Computed values

Q: What does DFT (LDA) give for InSc3Al2N6 (space group P3m1, #156)?
A: The electron effective mass is 0.35 m_e.